Computed values

Task: estimate the DFT-PBEsol result for Pd3Ag (I4/mmm, No. 139) (remark: doubtful).
Answer: ωp ∥ c 4.207 eV

Task: estimate the DFT-PBEsol result for In3NPSb (P3m1, No. 156) (remark: doubtful).
Answer: ωp ∥ c 1.298 eV

Task: estimate the DFT-PBEsol result for Hf2GaC (R-3m).
Answer: ωp ∥ c 2.725 eV, direction-averaged ρλ 17.06 10⁻¹⁶ Ω m², basal-plane resistivity scaling figure of merit (ρ0λ) 13.13 10⁻¹⁶ Ω m², product of resistivity and electron mean free path along the c direction 42.46 10⁻¹⁶ Ω m², energy per atom referenced to the P63/mmc structure 17.46 meV/atom and ν_VRH 0.229

Q: What does DFT-r2SCAN give for MgZr3 (I4/mmm, No. 139) (remark: doubtful)?
A: The ωp ∥ c is 2.378 eV.